DFT results

monoclinic HfO2 in P21/c, interstitial Fe, net spin 3 μB at charge +3 and 4 μB at charge +2 by r²SCAN (remark: the spin is unsure) -> mass-weighted atomic displacement between the relaxed +3 and +2 charge states 2.07 amu^½ Å, largest atomic displacement between the +3 and +2 charge states 0.14 Å